Simulation summary

HISS run on ordered Sn₀.₁₂₅Ge₀.₁₂₅Si₀.₇₅ (Pm) finished: mixing energy relative to GeSi₃ and SnSi₃ in the Pmm2 structure = 9.883 meV/atom